Calculated properties

La$_{2}$CdCl$_{8}$ (#12) by r²SCAN+rVV10 -> electron effective mass m* 29.00 m₀
Zr$_{2}$Pt$_{3}$Zn (#99) by r2SCAN -> Im ε$_{inter}$ at ħω = 0.5 eV 15, Im ε$_{inter}$ at ħω = 0.75 eV 8.9, Im ε$_{inter}$ at ħω = 1 eV 11, Im ε$_{inter}$ at ħω = 1.25 eV 16, Im ε$_{inter}$ at ħω = 1.5 eV 16, Im ε$_{inter}$ at ħω = 2 eV 15